First-principles data

[MS0] In2ZrF6 in P-3m1, -1.2% biaxial strain in the (0001) plane: calculated minimum direct band gap = 3.760 eV